First-principles data

Q: What does r2SCAN+rVV10 give for a 5-atom Nb cluster on α-cristobalite SiO2(101) with 4.9 single silanols per nm² (lowest form found, unreacted with the surface) (remark: this method missed its lab check; may include a change of the surface itself; rests on an intact structure that is metastable against reacting with the surface)?
A: The energy per atom to break the cluster up completely into isolated adatoms on the surface is 2.91 eV, the formation energy per metal atom (reference: bulk metal) is 2.81 eV, the E_b = (E_slab + n E_atom − E_cluster/slab)/n is 3.95 eV and the binding energy relative to separate adsorbed clusters of 3 and 2 atoms (positive if bound) is 4.77 eV.

Task: estimate the HSE06 result for Sr on Hf's site next to interstitial H in monoclinic HfO2 (P21/c) (charge 0, spin 1/2, about C1 symmetry, nucleus: Hf with 7 O at 1.97 to 2.32 Å, 2.1 Å from the atom with the most spin) (remark: this charge is never the stable one).
Answer: atomic spin population (Voronoi partitioning) -0.013 electrons, net s-electron spin within the atom's projector augmented-wave sphere -0.001 electrons and d contribution to the site's PAW-sphere spin magnetisation -0.012 electrons